r²SCAN run on SrLaMnNbO₆ (space group Pc, no. 7) finished: D_calc = 5.93 g/cc, formation energy ΔE_cp relative to the most competing phases = -19 meV/atom, cohesive energy per atom = 6.35 eV per atom
r2SCAN+rVV10 run on CsLuZnTe₃ (space group Cmcm, no. 63) finished: κ_ph,a (300 K, r2SCAN BTE) = 2.01 W m-1 K-1, r2SCAN lattice thermal conductivity κ_L in the b direction at 300 K from the phonon Boltzmann equation = 0.50 W m-1 K-1, lattice thermal conductivity κ_L in the c direction at 300 K from the phonon BTE with the r2SCAN functional = 1.25 W m-1 K-1, phonon MFP at 50% of cumulative κ_L at 300 K from the Boltzmann transport equation with r2SCAN = 17.5 nm, isotopically pure average lattice thermal conductivity at 300 K (r2SCAN, BTE) = 1.26 W m-1 K-1, proportion of heat-carrying phonon scattering due to four-phonon interactions in an r2SCAN BTE calculation at 300 K = 11.0 %
r²SCAN run on Sr(IO₃)₂·H₂O (space group P2₁/c, no. 14), gap: HSE06, wavelength: 589, thickness: 500 finished: computed Kane energy at the minimum direct band gap = 0.26 eV
Boltzmann equation in r2SCAN, with Mg's mass set to 10.7 run on MgZn₃O₄ (space group Pmn2₁, no. 31), temperature: 300, mass of: Mg, mass: 10.7 finished: r2SCAN Boltzmann-transport lattice thermal conductivity κ_lat at 300 K, averaged over x, y and z, with the mass of one element artificially changed = 25.15 W m-1 K-1, phonon thermal conductivity κ_ph in the highest-κ direction at 300 K, from the Boltzmann equation with r2SCAN and a modified mass for one element = 27.91 W m-1 K-1, minimum over directions of the lattice thermal conductivity κ_l at 300 K from r2SCAN Boltzmann transport with mass substitution on one element = 23.22 W m-1 K-1, lattice thermal conductivity anisotropy κ_max/κ_min at 300 K with one element's mass changed (BTE, r2SCAN) = 1.20, orientationally averaged lattice thermal conductivity κ_l at 300 K with monoisotopic elements and mass substitution on one species (Peierls–Boltzmann equation, r2SCAN) = 26.77 W m-1 K-1, mean relative phonon linewidth at 300 K (BTE, r2SCAN, one element's mass changed) = 0.99 %
r²SCAN run on Zr₄MoC₄ (space group I4/m, no. 87) finished: average volume per atom = 13.7 Å³/atom
r²SCAN run on YScB₄(101̄3) slab (space group P6/mmm, no. 191) finished: surface formation energy = 2.39 J/m^2
r2SCAN+rVV10 run on CuGa3As2Te2 (space group P-4m2) finished: κ_ph,a (300 K, r2SCAN BTE) = 15.68 W m-1 K-1, r2SCAN lattice thermal conductivity κ_L in the b direction at 300 K from the phonon Boltzmann equation = 15.68 W m-1 K-1, lattice thermal conductivity κ_L in the c direction at 300 K from the phonon BTE with the r2SCAN functional = 9.80 W m-1 K-1, phonon MFP at 50% of cumulative κ_L at 300 K from the Boltzmann transport equation with r2SCAN = 97.4 nm, isotopically pure average lattice thermal conductivity at 300 K (r2SCAN, BTE) = 14.08 W m-1 K-1, proportion of heat-carrying phonon scattering due to four-phonon interactions in an r2SCAN BTE calculation at 300 K = 12.4 %
r2SCAN+U run on KCrV₂O₇(100) slab (space group P2/c, no. 13) (remark: may be polar) finished: surface formation energy = 0.98 J/m^2
HSE run on Ba₆AgO₂ (space group C2/m, no. 12) finished: D_calc = 4.29 g/cc, formation energy ΔE_cp relative to the most competing phases = 135 meV/atom
r²SCAN run on K₂Ga₂Sb₂O₇ (space group P3̄m1, no. 164) finished: D_calc = 4.04 g/cc, formation energy ΔE_cp relative to the most competing phases = -29 meV/atom, cohesive energy per atom = 4.34 eV per atom
r²SCAN run on NbMoAl₆ (space group P4/mmm, no. 123) finished: absorption length at 30.4 nm (TDDFT) = 22.4 nm, absorption length at 58.4 nm (TDDFT) = 58.1 nm, TD-DFT reflectivity R at λ = 30.4 nm = 0.39 %, TD-DFT reflectivity R at λ = 58.4 nm = 6.9 %
r2SCAN+rVV10 run on Sr2BiScO6 (space group P21/c) finished: phonon thermal conductivity κ_ph in the direction where it is highest, from the Boltzmann equation with r2SCAN at 300 K = 4.07 W m-1 K-1
r2SCAN, with independent particles run on L10 CoPt finished: imaginary part of the film's refractive index at 248 nm = 2.32, Re(ñ) of the film at 248 nm = 1.41
r2SCAN+rVV10 run on CaAl2Si2-type BaMg₂As₂ finished: average volume per atom = 26.7 Å³/atom
r²SCAN run on In₇Te₁₀ (space group R32, no. 155) finished: phonon thermal conductivity κ_ph in the direction where it is highest, from the Boltzmann equation with r2SCAN at 300 K = 0.89 W m-1 K-1, ratio of polycrystalline to single-crystal lattice thermal conductivity for 50 nm grains at 300 K in r2SCAN = 46.8 %
r²SCAN run on Hf3ZrN2 (space group C2/m) finished: superconducting gap variation over the Fermi surface (r2SCAN) = 43 %, ξ_0 (clean limit, r2SCAN) = 95 nm, r2SCAN London penetration depth λ_L in the clean limit = 73 nm, λ_ep⟨(ħω)²⟩ with the r²SCAN functional = 445 meV², ω_log (r2SCAN) = 18.4 meV
Boltzmann equation in r2SCAN+U run on HfV₂O₆ (space group C2/m, no. 12) finished: proportion of κ_lat due to intermode phonon tunnelling at 300 K (Boltzmann transport, r²SCAN+U) = 5.00 %, mean relative phonon linewidth at 300 K (BTE, r2SCAN+U) = 2.30 %
r²SCAN run on Sr₂Al₂SiO₇ (space group P2₁, no. 4) finished: compression modulus = 106 GPa
r²SCAN run on Sc₂RuIn (space group P4/mmm, no. 123) finished: rms electron velocity at the Fermi level = 6.70 10⁵ m/s, plasma frequency ω_p along a = 3.71 eV, plasma frequency along the b axis = 3.71 eV, ω_p,c = 5.35 eV
r²SCAN run on SmAgO₂ (space group R3̄m, no. 166) finished: average volume per atom = 17.7 Å³/atom
r²SCAN run on Mg₇Au₂Sn (space group I4/mmm, no. 139) finished: compression modulus = 57 GPa
HSE run on Ba₂Zr₇O₁₆ (space group R3̄, no. 148) finished: computed energy band gap = 5.45 eV
r²SCAN run on ZnInAlSe₄ (space group I4̄, no. 82) finished: maximum electromechanical coupling coefficient k_t² = 0.537 %, d_33,max = 3.2 pC/N, maximum longitudinal piezoelectric constant e_33 = 0.19 C/m2, largest thin-film transverse piezoelectric coefficient e31,f = 0.19 C/m2, highest longitudinal piezoelectric g constant = 38.1 mV m/N, maximum energy harvesting figure of merit e31,f²/ε = 0.5 GPa
HSE run on chalcopyrite silver gallium telluride, temperature: 300 finished: c-axis lattice thermal conductivity at 300 K from the Boltzmann transport equation with HSE06 = 2.07 W m-1 K-1 [lab value: thermal conductivity = 1 W/(m K) (chalcopyrite, 300 K)]
GGA-PBEsol run on TiWCu (space group P4/nmm), (103) surface finished: surface formation energy = 2.65 J/m^2
HSE run on rutile (titanium dioxide) finished: computed energy band gap = 3.38 eV [lab value: band gap = 2.9 eV (rutile, indirect)]
phonons at Γ and the response to a field (r2SCAN) run on LaCdAsO (space group P4/nmm, no. 129) finished: ε_s (AMSET input) = 27.1, effective polar phonon energy = 32 meV
r2SCAN+rVV10 run on Zr₃SiO₈ (space group I4̄2m, no. 121) finished: net spin moment = 0.00 μB/atom
r²SCAN run on Ca5Al2Bi6 (space group Pbam), (201) surface finished: WF = 4.02 eV
the Bethe-Salpeter equation for an X-ray absorption spectrum (on r2SCAN's bands) run on NaSrDyWO6 (space group F-43m) finished: BSE-calculated cross-section σ at the first peak of the oxygen K-edge NEXAFS spectrum = 1.35 Mb
r2SCAN+rVV10 run on CdInPSe (space group R3m, no. 160) finished: ΔH_f = -0.52 eV per atom
HSE06, of the electrons alone, at long wavelengths run on ilmenite-type lithium niobate (space group R3̄, no. 148) finished: double refraction = 0.349, n = 1.975 [lab value: LiNbO3 (R3c): size of the birefringence = 0.09 (single crystal, at 589 nm); LiNbO3 (trigonal, R3c): refractive index = 2.286 (at 633 nm)]